Formula	Symmetry	Case	Theory	Result
chalcopyrite BeSiAs2	I-42d	-	HSEsol	theoretical band gap 1.6 eV
GaHo₅Tl₂	I4/mcm, tetragonal	(100) facet	r²SCAN	E_vac − E_F 3.7 eV